When Se on the P site (SeP) in CoCrP [Pnma] (substituted fraction x = 1/8) is calculated with r2SCAN-L, the mean density of states in a window of roughly ±0.4 eV centred on E_F is 0.850 states/eV per atom, the spin polarization near the Fermi level is 46.01 %, the total spin moment per cell is 17.07 μ_B and the largest on-site spin moment is 2.132 μ_B.

We ran SCAN+rVV10 on a neutral Fe-site vacancy (VFe) (12-fold site) in GaFe7N2 [Fm-3m] (40-atom host supercell) and found that its mean density of states in a window of roughly ±0.4 eV centred on E_F is 0.677 states/eV per atom, its spin polarization near the Fermi level is -67.42 % and its largest on-site spin moment is 3.080 μ_B.

When N substituting for C (site 1 of 6) in TiHf4NbC6 [P3m1] (1 in 24) is calculated with HSE, the mean density of states in a window of roughly ±0.4 eV centred on E_F is 0.141 states/eV per atom.

When Ti substituting for Ta in TaCoSi [Pnma] (1 in 8) is calculated with HSE, the mean density of states in a window of roughly ±0.4 eV centred on E_F is 0.242 states/eV per atom.

We ran r2SCAN+rVV10 on Ti on the Cr site (TiCr) in CrTa2 [I4/mmm] (substituted fraction x = 1/9) and found that its mean density of states in a window of roughly ±0.4 eV centred on E_F is 1.067 states/eV per atom.

We ran r²SCAN on Ni on the Fe site (NiFe) in Co9Fe2Mn [P4/mmm] (dopant: Ni, 12.5%) and found that its mean density of states in a window of roughly ±0.4 eV centred on E_F is 0.716 states/eV per atom, its spin polarization near the Fermi level is -63.45 %, its total spin moment per cell is 99.61 μ_B and its largest on-site spin moment is 3.624 μ_B.

When Pt5TiP [P4/mmm] is calculated with DFT-LDA, the mean density of states in a window of roughly ±0.4 eV centred on E_F is 0.643 states/eV per atom.

We ran WC on La substituting for Sr (next to 12 Al and 4 Sr) in Sr3CaAl8 [P3m1] (1 in 9) and found that its mean density of states in a window of roughly ±0.4 eV centred on E_F is 0.501 states/eV per atom.